Computed values

When Mg6CdZnO8 (P4/mmm) is calculated with DFT (r2SCAN), the bulk modulus B0 is 165 GPa.
We ran DFT (r2SCAN) on MnCo3Ga4 (P4/mmm) and found that its bulk modulus B0 is 147 GPa.
When ScCuIn2 (Cmcm) is calculated with DFT (r2SCAN), the bulk modulus B0 is 85 GPa.
When SrFe2O6 (P-31m) is calculated with DFT (r2SCAN), the bulk modulus B0 is 115 GPa.
When Hf2TcPd (Fm-3m) is calculated with r2SCAN+rVV10, the bulk modulus B0 is 187 GPa.
We ran DFT (r2SCAN) on BaCaPb (Pnma) and found that its bulk modulus B0 is 28 GPa.
When AgC2O2 (P21/c) is calculated with r2SCAN+rVV10, the bulk modulus B0 is 43 GPa.
We ran r2SCAN+rVV10 on MgCdSn2Sb4 (I-4) and found that its bulk modulus B0 is 44 GPa.